First-principles data

Q: What does RPBE ΔSCF on r2SCAN+rVV10 geometries give for a surface Co atom (bonded to 7 Si, and to Al of the adsorbate; 0.6 Å below the adsorbate-free surface's top heavy atom) beside intact adsorbed AlMe2Cl on uncovered (111) face of CoSi₂ with a terminal silicon–cobalt–silicon trilayer (surface coverage 0.91 nm⁻²) (remark: its lab check passed, but had no case like this; its calibration, in a metal, may not carry over; at best metastable, as a reacted form is lower)?
A: The Co 2p3/2 core-level binding energy (CLBE, Fermi-level reference, aligned to one measured peak) is 778.59 eV.